Calculated properties

Compound & Symmetry & System & experiment & Theory & Result \\
\hline
Sc2AlGaO6 & R3 & - & - & GGA-PBE & average electron effective mass 0.61 m₀ \\
tetragonal Al3GaEu & #119 & ε_biax = -2% in the (001) plane & - & GGA-PBEsol & ε_⊥ (normal to the (001) plane) 1.679 % \\
tetragonal Au2SnPr2 & #127 & - & - & GGA-PBEsol & ρ_calc 10.85 g/cc; average nearest-neighbor distance 2.934 Å; a 7.963 Å; c 3.835 Å; average distance from the Au site to the atoms in its nearest-neighbour shell 2.806 Å \\
T2-MgAl2C2 & P-3m1 & - & - & GGA-PBEsol & average electron effective mass 0.36 m₀ \\
rhombohedral SiGe & #160 & - & - & GGA-PBE & orientationally averaged effective hole mass (harmonic average) 0.143 m₀ \\
rhombohedral Ge3Si3N8 & #146 & ε_biax = -2.4% in the (0001) plane & - & HSE06@PBE & theoretical electronic band gap 4.59 eV \\
L12 Al3Y & - & - & - & DFT-LDA & V/N 18.4 A^3/atom \\
rhombohedral AlLaO3 & - & - & formation enthalpy -3588 kJ/mol for La2Al2O6 (298 K) & r²SCAN & heat of formation -3.69 eV per atom \\